First-principles data

Task: estimate the DFT (r2SCAN) result for a (001) slab of LaNiSnSi (space group Cmcm) (4.3 Å film).
Answer: specific surface energy 1.2 J/m^2